First-principles data

Q: What does r2SCAN meta-GGA give for LaPtAuCd<sub>2</sub> in No. 129?
A: The near-Fermi-level density of states (DOS, window half-width ≈ 0.2 eV) is 0.393 states/eV per atom.